Calculated properties

third intermediate in the aqueous cleavage of the Si-N bond of SiF3-NHSiH3 (a cluster model of silicon nitride) by H3PO4 with H3O⁺, 3 further explicit waters, etchant at 1 mol/L, its parts already together, associative path; at this point: adduct | ωB97M-V/SMD//B3LYP-D4 | Si-N Wiberg bond order (bond to the leaving group) 0.46 | intrinsic atomic orbital charge on the central Si 1.95 e | intrinsic atomic orbital charge on the leaving N -0.94 e
parallel-plate capacitor of wurtzite-type AlN(0001) with both Ta(111) plates grounded, 8 cation planes thick, bcc Ta strained to fit the film, abrupt single-domain model, planes counted from the interface that the polarization points away from | r²SCAN+rVV10 (remark: not checked against measurements; an electrode reconstructed) | mean cation Bader charge in cation plane 7 2.40 e | mean cation Bader charge in cation plane 8 1.94 e
a-InGaZnO4 surface, OH coverage 6.9 nm⁻², reaction O-H* + O-AlCl2* → (O)2AlCl* + HCl (later ligand exchange; following O-H* + AlCl3 → O-AlCl2* + HCl; the grafted Al is bonded to one O and one OH of the surface), periodic surface cell, 1.16 nm² | ωB97M-V//r²SCAN+rVV10 (remark: r2SCAN+rVV10 missed its lab check on barriers; may be largely strain; one patch of a glass that a learned potential made; other bonds change too; the products lie above the transition state; the saddle covers only part of the step) | overall barrier (largest rise from any state to a later one, desorption included) 1.85 eV
the gas-phase dissociative electron attachment e⁻ + SrF2 → SrF⁻ + F | PBE0-D3(BJ)//ωB97X-D3(BJ) (remark: not checked against measurements) | thermochemical threshold energy at 0 K 4.84 eV
4H-SiC (P63mc), Au on Si's site, on the hexagonal site of Si, net spin 2 μB at charge -1 and 1 μB at charge -2 | DD-r²SCAN (remark: such values missed their lab check) | relaxation energy (charge -1, from the geometry of charge -2) 0.27 eV | Huang Rhys factor (charge -1, from the geometry of charge -2) 6.4 | effective phonon energy (charge -1, along the -1/-2 configuration coordinate) 33 meV | relaxation energy (charge -2, from the geometry of charge -1) 0.27 eV | Huang Rhys factor (charge -2, from the geometry of charge -1) 6.2 | effective phonon energy (charge -2, along the -1/-2 configuration coordinate) 34 meV
gaseous BMe2(OSiH3), name: dimethyl(siloxy)borane | ωB97X-D3(BJ) | zero-point energy 2.942 eV
layered hexagonal (held flat) AlN with Ca on 12.5% of the cation sites and Ge on 12.5% of the cation sites, stress-free, one quasi-random Al36Ca6Ge6N48 cell | r²SCAN+rVV10 (remark: not checked against measurements) | lattice constant a 3.375 Å | lattice constant c 4.284 Å
substrate-free HfO2 film 6 cation layers thick, cut parallel to the (001) plane of the monoclinic P21/c crystal, 2×1 cell, bare, doped with 2 Gd for Hf and 1 O vacancy per 53 Å² cell, dopants in the outermost cation layer | one-shot HSE06 on r²SCAN+rVV10 orbitals and geometries (remark: the same calculation in r2SCAN+rVV10 missed its lab check; includes a lasting rearrangement of the host; the doped film is only metastable with the dopants in the middle) | segregation energy from the film's middle (negative if favorable) -1.047 eV per Gd
hafnium silicide HfSi2 (Cmcm, No. 63), Hf monovacancy (V_Hf) | r²SCAN + transition-state theory with r²SCAN vibrations (remark: this method missed its lab check on diffusion in compounds; a lower path may exist) | log10 of the defect's own diffusion coefficient in cm²/s at 300 °C (along b) -53.4
H at the coincidence interface of Al(111) with Al2-terminated α-Al2O3(0001), on the most open Al position, 1 solute per 0.83 nm², 3:1 surface-cell ratio, 30° in-plane rotation, Al2O3 under 2.8% and 2.8% strain | r²SCAN (remark: not checked against measurements; an idealized interface, with no sites tried inside the Al2O3; the interface's composition is only metastable; the solute relaxes over 1 Å off that site) | segregation energy from an interstitial site in bulk Al (negative if bound) -0.61 eV
clean TiN (100) facet, MoCl5 adsorbed on a full inhibitor layer of 1,2,4-triazole (bound by triazole → C2H2N3* + ½ H2; 5.6 per nm²), A = 1.78 nm², P = 10 Pa | transition-state theory on optB88-vdW//r²SCAN+rVV10 (remark: not checked against measurements; its electronic state is in doubt; with estimated vibrations) | log10 of the equilibrium fractional coverage by the intact molecule, ignoring reactions (400 °C) -5.1
amorphous indium-gallium oxide (1:1 In:Ga), metal with a share of the trapped electrons at an O vacancy holding one H (charge -1; with two electrons trapped on metals) | HSE06 ΔSCF on r²SCAN geometries (remark: not checked against measurements; a learned potential made the glass; some sites may ionize in a larger cell; most sites are probably less stable than at charge +1) | scatter (1σ) of the core-level Ga 2p binding-energy shift (over 4 sites where that is Ga) 0.06 eV | scatter (1σ) of the core-level In 3d binding-energy shift (over 13 sites where that is In) 0.36 eV
amorphous Si3N4 with 4.3 NH2 and 4.3 NH per nm², reaction N-H* + Hf(NO3)4 → N-Hf(NO3)3* + HNO3 at a full inhibitor layer of acetic acid (bound by AcOH + NH2* → C2H3O2* + NH3; 4.3 per nm²), less one molecule per cell,, 1.16 nm² cell, gas at 10 Pa | transition-state theory on rev-vdW-DF2//r²SCAN+rVV10 (remark: not checked against measurements; its edge-sharing tetrahedra may be unusually reactive; one patch of a glass that a learned potential made; the slab has a lower form; with estimated vibrations) | Arrhenius activation energy of the reaction from the adsorbed state (250 °C) 1.26 eV | log10 of the rate constant of the reaction from the adsorbed state in s⁻¹ (250 °C) 1.0 | log10 of the reverse rate constant in s⁻¹ (250 °C) 5.4 | Arrhenius activation energy of desorption of the gaseous product (250 °C) 0.41 eV | log10 of the rate constant of desorption of the gaseous product in s⁻¹ (250 °C) 13.0 | log10 of the reaction probability per collision (250 °C) -9.4
Pb (Fm-3m, No. 225), (100) surface, assuming the surface does not reconstruct | r²SCAN+rVV10 on rescaled PBEsol geometries (remark: not checked against measurements) | surface energy 0.50 J/m2; vs expt.: Pb (Fm-3m): mean surface energy 0.62 J/m² (high temperature, near melting point)
reaction Rh(acac)(cod)* → Rh(cyclo[CH2CH2CHCHCH2CHCHCH])(acac)* + H* on Rh(111) precovered with 2.5 CH3 per nm², 1.57 nm² cell, acac: acetylacetonate, cod: 1,5-cyclooctadiene | r²SCAN+rVV10//rev-vdW-DF2 (remark: the same calculation in rev-vdW-DF2 missed its lab check on clean surfaces' barriers; the search may have missed a lower arrangement of the layer; any barrier to entering the layer is left out; the slab's lower magnetic state isn't used) | energy of the transition state relative to the gas-phase reactant -2.12 eV
amorphous HfO2 with 6.7×10¹⁴ OH/cm², reaction O-[C3H9Si]* + Hf(NMe2)4 → O-Hf(NMe2)3* + [C3H9Si]NMe2 (Hf(NMe2)4 = tetrakis(dimethylamido)hafnium) at a full inhibitor layer of chlorotrimethylsilane (bound by SiMe3Cl + H* → SiC3H9* + HCl; 2.5 per nm²), less one molecule per cell,, A = 1.19 nm², P = 10 Pa | transition-state theory on HSE06-D3(BJ)//r²SCAN+rVV10 (remark: not checked against measurements; from a constrained structure, not a true saddle; one patch of a glass that a learned potential made; other bonds change too; with estimated vibrations) | log10 of the rate constant of the reaction from the adsorbed state in s⁻¹ (250 °C) -3.9
polar dissociation of an isolated ZrClBr2 molecule to ZrClBr⁺ and Br⁻ by electron impact | CCSD(T)//ωB97X-D3(BJ) (remark: not checked against measurements) | thermochemical threshold energy at 0 K 8.54 eV
amorphous SiO2 with 4.1×10¹⁴ OH/cm², reaction O-H* + Hf(MeCp)2Me(OMe) → O-Hf(MeCp)2Me* + MeOH (Hf(MeCp)2Me(OMe) = methoxo(methyl)bis(methylcyclopentadienyl)hafnium), simulation cell cross-section 1.45 nm² | r²SCAN+rVV10 (remark: one patch of a glass that a learned potential made; the reference surface relaxed to a lower form; the slab has a lower form) | Bader charge of the reacting H atom at the transition state 0.64 e | Bader charge of the reacting Hf atom at the transition state 2.24 e
CoAl intermetallic (Pm-3m, No. 221), self-supporting film (orientation (100), thickness 0.71 nm), 5 atomic planes, top and bottom surfaces terminated by aluminum | RPBE on rescaled PBEsol geometries (remark: not checked against measurements) | excess energy over the bulk crystal (0 K, surplus atoms referred to Al metal) 0.249 eV/atom | excess energy per nominal surface area (0 K, surplus atoms referred to Al metal) 1.21 J/m²
tantalum boride Ta2B (I4/mcm, No. 140), cell and coordinates from the r²SCAN meta-GGA | r²SCAN (remark: the lattice has imaginary phonons at 295 K in one or more functionals) | product ρλ of resistivity and mean free path (constant mean free path, along a) 17.5 ×10⁻¹⁶ Ω m² | product ρλ of resistivity and mean free path (constant mean free path, along c) 7.48 ×10⁻¹⁶ Ω m² | product ρλ of resistivity and mean free path (constant mean free path, from the conductivity's mean over directions) 12.1 ×10⁻¹⁶ Ω m²
(110)-oriented MgF2 surface, ligand transfer F* + Al(CH3)3 → CH3* + AlF(CH3)2, which hands CH3 to a top Mg atom (originally bonded to 5 F), 1.58 nm^2 surface supercell | ωB97M-V//r²SCAN+rVV10 (remark: not checked against measurements) | adsorption energy before reaction (negative if bound) -1.40 eV | reaction energy (from the separated reactants to the separated products) 1.38 eV
gas-phase dissociative ionization e⁻ + SnEtCl → SnEt + Cl⁺ + 2 e⁻ | PBE0-D3(BJ)//ωB97X-D3(BJ) (remark: not checked against measurements) | thermochemical threshold energy at 0 K 16.95 eV
bare Ru(0001), reaction MoCl5 → MoCl4* + Cl* at a full inhibitor layer of butylphosphonic acid (bound by BuPO3H2 → PC4H10O3* + ½ H2; 5.7 per nm²), less one molecule per cell,, 1.57 nm² cell | rev-vdW-DF2//r²SCAN+rVV10 (remark: not checked against measurements; from a constrained structure, not a true saddle; includes a rearrangement of the surface; other bonds change too; the inhibitors move aside, over an unknown barrier; the reference layer relaxed to a lower form; the top may be a constrained point on the way into the layer) | transition-state energy (relative to the separated reactants) 0.74 eV | shift of the transition-state energy by the inhibitor (inhibited less uninhibited surface, each at its best site) 5.82 eV
clean Co(0001), ordered monolayer of the phosphonic acid C6H7O3P (R-PO(OH)2 → RPO3* + H2, R = phenyl), coverage 3.81 molecules nm⁻², 2 per surface cell | rev-vdW-DF2 (remark: this kind of calculation missed its lab check; such changes were mostly too negative) | change in work function on coating -1.35 eV
near-interface Si dangling bond with three C back-bonds at SiO2/4H-SiC(11-20), 0.8 Å into the 4H-SiC from interface 2, total charge 0, reaction: Si-H → bare Si + H in a nearby bond | HISS (remark: one path at one site in one model; the bonds that change differ from those named; an end point may not be fully relaxed; a higher saddle may be missing; more than one step, with one saddle converged; the same calculation in HSE06 missed its lab check) | forward barrier 4.44 eV
Si4O5N2/Si(001) interface, Si atom (bonded to 3 O at 1.60 to 1.63 Å and 1 N at 1.70 Å; 3.0 Å from the defect's centre; 0.9 Å into the amorphous Si4O5N2 from the interface) at an N vacancy (charge -1; 3.0 Å into the amorphous Si4O5N2 from the interface) in a stack | r²SCAN ΔSCF on HSE06 geometries (remark: atoms' shifts narrowly missed their lab check; one small model of the interface; atoms move off their sites; the frozen core made Si's shifts 12% too large in test molecules) | core-level Si 2p binding-energy shift (relative to the same atom without the defect) -0.06 eV
tetragonal P42/nmc phase of Hf0.5Zr0.5O2 with Ca on 3.12% of the cation sublattice, 1.56% of O sites vacant for charge compensation and a further 1.56% vacant without compensation, fully relaxed, single Zr16Hf15CaO62 SQS | PBEsol (remark: not checked against measurements) | shortest edge of the pseudocubic cell 5.064 Å | middle edge of the pseudocubic cell 5.069 Å | longest edge of the pseudocubic cell 5.158 Å
gaseous WOF4(AsH3)⁻, doublet, anion of: (arsine)tetrafluorooxotungsten | ωB97X-D3(BJ) | Hirshfeld spin population on each F atom 0.05 | Hirshfeld spin population on the arsine ligand 0.00
H + IrH(CO)4 → H2 + Ir(CO)4 (abstraction, gas phase) | r²SCAN-D4//ωB97X-D3(BJ) (remark: the same calculation in ωB97M-V missed its lab check on activation energies; strong spin-orbit coupling is left out) | activation enthalpy at 298 K (from separated reactants, doublet path) -14.1 kJ/mol
one He atom on free-standing graphene with a six-atom hole (one ring) | RPBE-D3(0) on r²SCAN+rVV10 geometries (remark: r2SCAN+rVV10 missed its lab check on the few such cases measured; partly strain, at r2SCAN+rVV10's lattice constant) | energy relative to the free gas (at the transition state for passing through) 0.115 eV | barrier to pass through the sheet from its physisorption well 0.143 eV
gas-phase reaction ZrCl4(OMe2) → ZrCl4 + Me2O | CCSD(T)//PBE0-D3(BJ) (remark: not checked against measurements) | bond dissociation enthalpy at 298 K 75.6 kJ/mol
HfZrO4 (Pc), Si on Hf's site next to interstitial H, polar orthorhombic phase, Hf and Zr in alternate (001) planes, charge +1, C1 symmetry, atom: the defect's H, with 1 O and 1 Zr as neighbours | r²SCAN (remark: the structure may be metastable in r2SCAN) | single-atom (Einstein) wavenumber (stiffest axis, with all other atoms held) 3418 cm-1 | single-atom (Einstein) wavenumber (middle axis, with all other atoms held) 1139 cm-1 | single-atom (Einstein) wavenumber (softest axis, with all other atoms held) 550 cm-1